Simulation summary

ScGdO<sub>3</sub> [Pnma, orthorhombic], under uniaxial strain of +1% in the [100] direction by hybrid DFT (HSE06) → magnetic moment per atom 1.40 Bohr magnetons per atom